Computed values

a-InGaZnO4 (cooling rate 270 K/ps), In atom (bonded to 6 O; 3.93 Å from the defect) at an O vacancy holding two H (charge 0; as two H on metals; the missing O was bonded to 2 In and 2 Ga; nearest metals Ga at 1.8 Å, In at 2.1 Å, Ga at 2.4 Å, In at 2.5 Å and In at 3.6 Å) by r²SCAN (remark: such values missed their lab check, which had only other elements; a learned potential made the glass) => quadrupole coupling constant C_Q of ¹¹⁵In 246 MHz, EFG asymmetry parameter η 0.43